Within r2SCAN, YAu2Ga (R-3m) is found to have a field gradient Vzz (Au) of 12.5 ×10²¹ V/m², a field gradient's asymmetry (Au) of 0.00, a quadrupole coupling size (Au) of 165 MHz and a highest NQR line (Au) of 82.7 MHz.